Simulation summary

LaYH2Cl4 (P-6m2) | r2SCAN+rVV10 | volume 21 Å^3/atom